formula	symmetry	case	functional	result
KLiBr2	Cmcm	-	r²SCAN+rVV10	volume per atom 29 Å3/atom
orthorhombic MgMo<sub>2</sub>O<sub>5</sub>	Cmcm, no. 63	-	r²SCAN+U shifted to the HSE06 gap	a-axis refractive index at 589 nm 2.57; real part of the refractive index for E ∥ b at 589 nm 2.79; n (E ∥ c, λ = 589 nm) 2.23
CaRhPtGa2	I-4m2	-	DFT-r2SCAN	Fermi-level DOS projected onto Ca 3d orbitals (per eV per Ca atom) 0.34; Fermi-level DOS projected onto Rh 4d orbitals (per eV per Rh atom) 0.39; Fermi-level DOS projected onto Pt 5d orbitals (per eV per Pt atom) 0.16; Fermi-level DOS projected onto Ga 4s orbitals (per eV per Ga atom) 0.061; Fermi-level DOS projected onto Ga 4p orbitals (per eV per Ga atom) 0.35
CsCl-type MgHg	-	-	DFT-r2SCAN	⟨q<sub>Bader</sub>⟩(Mg) 1.56 e; ⟨q<sub>Bader</sub>⟩(Hg) -1.56 e
monoclinic Y<sub>6</sub>Te<sub>3</sub>Se<sub>2</sub>S	C2/m, no. 12	-	r²SCAN+rVV10	reflectivity (450 nm) 22 %; reflectivity (550 nm) 41 %; reflectivity (633 nm) 52 %; reflectivity (650 nm) 54 %
monoclinic Ti<sub>2</sub>RhIrSb<sub>2</sub>	Pm, no. 6	-	DFT-r2SCAN	volume per atom 19 Å3/atom
tetragonal actinium oxychloride	P4/nmm, no. 129	-	DFT-r2SCAN	EFG V<sub>zz</sub> (Cl) -0.72 ×10²¹ V/m²; η<sub>Q</sub>(Cl) 0.00; magnitude of e²qQ/h at the Cl site 1.43 MHz; frequency of the uppermost Cl NQR line 0.714 MHz
Fe3OF5	C2/m	-	r²SCAN+U	elastic shear modulus 42.6 GPa; elastic modulus (E) 114 GPa; Poisson's ratio 0.34; density ρ 4.37 g/cm3; hydrostatic bulk modulus 120 GPa; universal elastic anisotropy (A<sub>U</sub>) 1.6
cubic BaCaSn<sub>4</sub>	F-43m, no. 216	-	DFT-r2SCAN	EFG V<sub>zz</sub> (Ba) 0.00 ×10²¹ V/m²; EFG V<sub>zz</sub> (Ca) 0.00 ×10²¹ V/m²; EFG V<sub>zz</sub> (Sn) 10.1 ×10²¹ V/m²; η<sub>Q</sub>(Sn) 0.00
cubic ScRhSb	F-43m, no. 216	-	DFT-r2SCAN	ε″ (interband, 0.5 eV) 15; ε″ (interband, 0.75 eV) 3.9; ε″ (interband, 1 eV) 1.7; ε″ (interband, 1.25 eV) 0.91; ε″ (interband, 1.5 eV) 0.97; ε″ (interband, 2 eV) 2.6
cubic CaPdAg<sub>4</sub>	F-43m, no. 216	-	DFT-r2SCAN	mean imaginary part of the interband dielectric function from 800 to 2500 nm 41
rhombohedral Ca<sub>4</sub>Ce<sub>3</sub>NpN<sub>8</sub>	R-3m, no. 166	-	r²SCAN shifted to the HSE06 gap	n(0) 2.73; high-frequency dielectric constant 7.44; n at 589 nm 3.20; zero-frequency electronic birefringence Δn(0) 0.284; birefringence value (Δn) at λ = 589 nm 0.987; absorption threshold for vertical transitions at α = 1 μm⁻¹ 1.83 eV
monoclinic KHgCoCl<sub>6</sub>	C2, no. 5	-	r²SCAN+U+rVV10 shifted to the HSE06 gap	calculated onset energy in excess of the band gap E<sub>g</sub> 0.17 eV; absorption threshold for vertical transitions at α = 10 μm⁻¹ 2.76 eV; direct optical absorption coefficient α at λ = 589 nm 0.00 per μm; η<sub>max</sub> of an ideal 0.5 μm thick solar cell (direct transitions only) 12.5 %
tetragonal PrPt<sub>3</sub>B	P4mm, no. 99	-	DFT-r2SCAN	Drude plasma frequency 3.74 eV; RMS Fermi velocity 8.67 ×10⁵ m/s; figure of merit ρ<sub>0λ</sub> 30.8 ×10⁻¹⁶ Ω m²; minimum plasma frequency 3.71 eV; largest principal value of ω<sub>p</sub> 3.78 eV; product of bulk resistivity and mean free path (ρ<sub>0λ</sub>) along the optimal axis 29.5 ×10⁻¹⁶ Ω m²
monoclinic CsYP₂Se₄S₃	C2, no. 5	-	r²SCAN+rVV10	d<sub>NN</sub>(P–S) 2.02 Å; d<sub>NN</sub>(P–Se) 2.18 Å; d<sub>NN</sub>(Y–S) 2.74 Å; d<sub>NN</sub>(Cs–S) 3.62 Å
orthorhombic Pb<sub>6</sub>LaO<sub>7</sub>Br	Cmcm, no. 63	-	r²SCAN+rVV10	band-gap shift per unit pressure -69.4 meV/GPa; calculated slope of E<sub>g</sub> versus the natural logarithm of volume 1.93 eV; calculated logarithmic volume derivative of the minimum direct bandgap 1.61 eV; hydrostatic bulk modulus 27.8 GPa
monoclinic CsRb<sub>2</sub>Ge<sub>2</sub>Br<sub>7</sub>	C2/m, no. 12	-	DFT-HSE06	calculated bandgap energy 1.6 eV
monoclinic Na<sub>3</sub>PaSn<sub>2</sub>Se<sub>6</sub>	C2/m, no. 12	-	r²SCAN+rVV10	volume per atom 26 Å3/atom
tetragonal AgCuAl<sub>2</sub>Te<sub>4</sub>	I-42m, no. 121	-	r²SCAN+rVV10 shifted to the HSE06 gap	n<sub>⊥c</sub> (λ = 589 nm) 3.10; n (E ∥ c, λ = 589 nm) 3.27
orthorhombic CdBeSe<sub>2</sub>	Pmc2<sub>1</sub>, no. 26	-	DFT-r2SCAN	energy separation between the two highest valence bands 0.28 eV
Ni4Pt5Zn	P4/mmm	-	DFT-r2SCAN	total magnetic moment per atom 0.5 μ_B/atom
triclinic Ag<sub>2</sub>In<sub>8</sub>Sn	P-1, no. 2	-	DFT-r2SCAN	elastic constant C<sub>45</sub> 0.1 GPa; elastic constant C<sub>46</sub> 0.4 GPa; elastic constant C<sub>56</sub> 1.5 GPa
CaAgSb	P63mc	121Sb Mössbauer spectrum	r²SCAN+rVV10	isomer shift (IS) at the Sb site relative to InSb 1.52 mm/s; antimony nuclear quadrupole coupling e²Qq 0.38 mm/s; EFG V<sub>zz</sub> (Sb) -0.87 ×10²¹ V/m²; η<sub>Q</sub>(Sb) 0.00
orthorhombic RbCuPu<sub>2</sub>S<sub>4</sub>	Cmcm, no. 63	-	DFT-r2SCAN	density of states effective mass for electrons 4.5 mₑ; effective DOS N<sub>c</sub> (T = 300 K) 2.4e+20 cm^-3; energy separation to the next conduction band of the same spin 0.00 eV; effective hole mass 2.9 mₑ; m<sub>h</sub>* (DOS) 2.8 mₑ; N<sub>v</sub> at 300 K 1.2e+20 cm^-3